crystal & space group & system & theory & computed band gap [eV] \\
\hline
GaInZrY & No. 99 & in the unit cell of ScZrInGa & HSE06 & 0.00 \\